Computed values

| Formula | System | Theory | Remark | Result |
|---|---|---|---|---|
| (101)-oriented α-cristobalite SiO$_2$ with a single-silanol surface concentration of 4.9 × 10¹⁴ cm⁻² | O atom (in C2H7HfO2; bonded to C and Hf; accepting an H bond from O; one of 2 alike) of the adsorbed product of the step O-Hf(OMe)3* → O-HfH(OMe)2* + H2C=O (earlier: Hf(OMe)4 monomer binds at O-H and loses OMe as MeOH), surface coverage 0.61 nm⁻² | r2SCAN+rVV10 | the product may have lower forms | bond length O-C 1.43 Å; bond length O-Hf 2.01 Å; hydrogen-bond length from H to its acceptor (accepted from O) 1.73 Å; height above the adsorbate-free surface's top heavy atom 1.3 Å |
| amorphous InGaO_x (In/Ga = 1/1) | metal with a share of the trapped electrons at an O vacancy holding one H (charge -1; with two electrons trapped on metals) | r2SCAN ΔSCF | not checked against measurements; a learned potential made the glass; without the cell's charged background, about 0.2 eV higher per unit of positive charge; some sites may ionize in a larger cell; most sites are probably less stable than at charge +1 | core-level Ga 2p binding-energy shift (relative to its element's mean in the defect-free film, mean over 4 sites where that is Ga) -0.42 eV; core-level Ga 2p binding-energy shift (relative to its element's mean in the defect-free film, lowest of 4 sites where that is Ga) -0.47 eV; core-level Ga 2p binding-energy shift (relative to its element's mean in the defect-free film, highest of 4 sites where that is Ga) -0.33 eV; core-level In 3d binding-energy shift (relative to its element's mean in the defect-free film, mean over 13 sites where that is In) -0.50 eV; core-level In 3d binding-energy shift (relative to its element's mean in the defect-free film, lowest of 13 sites where that is In) -1.08 eV; core-level In 3d binding-energy shift (relative to its element's mean in the defect-free film, highest of 13 sites where that is In) -0.15 eV |
| gas-phase reaction AlMe2Cl + HF → AlMeFCl + CH4 | - | CCSD(T)//PBE0-D3(BJ) | not checked against measurements; the reactants first form a complex; the barrier from the reactants' complex may be much higher | activation enthalpy at 298 K (one step, from separated reactants) -16.9 kJ/mol |
| amorphous Ga2O3 | O atom (bonded to 3 Ga; 3.72 Å from the defect) at interstitial H (charge -1; as a hydroxyl; nearest metals Ga at 2.4 Å, Ga at 2.4 Å, Ga at 2.8 Å, Ga at 3.2 Å and Ga at 3.4 Å) | r²SCAN | not checked against measurements; a learned potential made the glass; metals trap two of the electrons, and in HSE06 such forms are almost never as stable as charge +1; includes a lasting rearrangement of the glass; without the cell's charged background, about 0.2 eV higher per unit of positive charge; with the core hole its sign may differ | initial-state O 1s binding-energy shift (relative to its element's mean in the defect-free film) -0.62 eV; initial-state O 1s binding-energy shift (relative to the same atom without the defect) -0.10 eV |
| O vacancy with 2 N in place of 2 O beside it near the interface of amorphous HfO$_2$ on amorphous InGa$_3$Zn$_2$O$_8$ | within non-crystalline InGa$_3$Zn$_2$O$_8$, 0.7 Å from interface no. 1 | r²SCAN | one site in one model; one charge is only metastable; the defect moves or rebonds away from this site; includes a wider rearrangement of the stack; the same calculation in HSE06 missed its lab check | transition level above valence band of amorphous InGa3Zn2O8 (0/-1) 5.00 eV; transition level above valence band of amorphous InGa3Zn2O8 (0/-2) 3.46 eV |
| the aqueous cleavage of the Si-O bond of SiF2-O in the ring SiF2O(SiH2O)2 (a cluster model of strained SiO2) by H3PO4 | 3 further explicit waters, etchant at 1 mol/L, associative path | PBE0-D3(BJ)/SMD//B3LYP-D4 | this method missed its lab check; the change with temperature is unreliable | log10 of the Eyring rate per bond in s⁻¹ (80 °C, 1 mol/L of etchant) 4.3; log10 of the Eyring rate per bond in s⁻¹ (160 °C, 1 mol/L of etchant) 3.9 |
| clean, unfunctionalized surface of amorphous HfO$_2$ | reaction [C4H9S]* + MoO2Cl2 → Cl* + [C4H9S]MoO2Cl at a full inhibitor layer of butanethiol (bound by BuSH → C4H9S* + H*; 0.8 per nm²), surface cell area 1.19 nm², p = 10 Pa | transition-state theory on r2SCAN+rVV10 | not checked against measurements; an unconfirmed saddle; in the adsorbed product the ligand only bridges to the surface; one patch of a glass that a learned potential made; with estimated vibrations | log10 of the reverse rate constant in s⁻¹ (400 °C) 7.4 |
| surface reaction H$_2$O* + Cl* ⟶ HCl* + OH* on the Ni(111) slab | - | rev-vdW-DF2 | not checked against measurements | reaction energy (each species adsorbed separately) 1.22 eV |
| low-density amorphous structure of InGaZnO$_4$ at 4.75 grams per cubic centimetre | metal with a share of the trapped electrons at interstitial H (charge -1; with two electrons trapped on metals) | HSE06 on r2SCAN geometries | such values missed their lab check, which had only other elements; a learned potential made the glass; some sites may ionize in a larger cell; some sites include a lasting rearrangement of the glass; most sites are probably less stable than at charge +1 | size of the quadrupole coupling C_Q of ¹¹⁵In (mean over 32 sites where that is In) 333 MHz; size of the quadrupole coupling C_Q of ¹¹⁵In (lowest of 32 sites where that is In) 165 MHz; size of the quadrupole coupling C_Q of ¹¹⁵In (highest of 32 sites where that is In) 518 MHz; scatter (1σ) of the size of the quadrupole coupling C_Q of ¹¹⁵In (over 32 sites where that is In) 87 MHz; size of the quadrupole coupling C_Q of ¹¹⁵In (mean over the 6 sites where it's bonded to 2 O) 381 MHz; size of the quadrupole coupling C_Q of ¹¹⁵In (mean over the 17 sites where it's bonded to 3 O) 343 MHz |
| H atom transfer from adsorbed CH$_2$CCH$_2$ to the Al-terminated RuAl(100) surface, leaving CH$_2$CCH* | - | r2SCAN+rVV10//rev-vdW-DF2 | not checked against measurements | reaction energy (each species adsorbed separately) 0.34 eV |
| amorphous carbon-doped silicon oxide (SiCOH) with a methyl/Si molar ratio of two thirds (represented by Si$_{27}$C$_{18}$O$_{45}$H$_{54}$) | one NH3 molecule, saddle point at one cell's diffusion bottleneck, centred 1.82 Å from the closest atom of the pristine glass, with a shortest contact of 2.22 Å (H–H) | r2SCAN+rVV10 | the glass is a bond-switching model | harmonic wavenumber of the guest with the glass held still (7th highest mode) 300 cm-1; harmonic wavenumber of the guest with the glass held still (8th highest mode) 200 cm-1; harmonic wavenumber of the guest with the glass held still (9th highest mode) 180 cm-1; harmonic wavenumber of the guest with the glass held still (10th highest mode) 140 cm-1; harmonic wavenumber of the guest with the glass held still (11th highest mode) 110 cm-1 |
| Ru(0001), with a quarter layer of O in hcp hollows (2×2) | N atom (bonded to 2 H and C, and to Ru of the surface; donating 2 H bonds to O) of intact adsorbed tBuNH2, coverage 0.99 per nm² | RPBE ΔSCF on r2SCAN+rVV10 geometries | not checked against measurements | core-level N 1s binding-energy shift (relative to N bonded to 2 H and C in gaseous tBuNH2, after adding the adsorbate-free surface's work function) -0.20 eV |